formula  theory  remark  acceptor level EA [eV]
10^15 cm⁻³ N-doped Cu₂O from growth at 1100 °C and anion share 0  VASP (PBEsol)  -  0.145
crystal of GaN with magnesium doping of 10^15 per cm³, thermally annealed at 850 °C following 900 °C growth at anion share 1 under hydrogen at 10^0 bar  VASP (PBEsol with hybrid band edges)  hydrogen from H2 or its compound with the anion, whichever gives it the lower chemical potential  0.529
10^17 cm⁻³ Mg-doped AlN from growth at 1250 °C and anion share 1  VASP (PBEsol)  -  0.253
Li-doped CuScO₂ (10^20.7 cm⁻³) grown at 1100 °C with an anion share of 1 and a Cu share of 1  HSE06 with PBEsol spin-orbit and vibrational shifts  -  0.256